Simulation summary

| compound | space group | system | functional | DOS within ~0.4 eV of EF [states/eV per atom] |
|---|---|---|---|---|
| intermetallic Nb6WIr | Amm2, no. 38 | point defect Sn_Nb (site 2 of 4), Sn doping level: 16.7% | r2SCAN+SOC | 0.697 |